Simulation summary

SrBiHfO4 (I4mm) | r²SCAN | volume: 15 Å^3/atom
Ruddlesden–Popper Sr3V2O7 (I4/mmm), double counting: following, bands: r2scan, kelvin: 600 | r²SCAN+DMFT at 600 K (remark: with mostly assumed scattering) | paramagnetic DMFT electronic thermal conductivity at 600 K: 7.0 W m-1 K-1
Cs2ZnTe2 (Ibam) | r²SCAN+rVV10 | ρ: 4.65 g/cc | E_hull (compound itself excluded from the hull): -49 meV atom⁻¹ | cohesive energy: 2.73 eV/atom
wulfenite (PbMoO4) (I41/a), temperature: 300 | PBEsol | c-axis lattice thermal conductivity at 300 K (BTE, PBEsol): 1.27 W m-1 K-1; vs measured: thermal conductivity 1.5 W/(m K) (along c)